1. Ta3Nb2C5 (Cm): DFT (PBEsol) average bond length from Nb to its 6 closest atoms 2.263 angstrom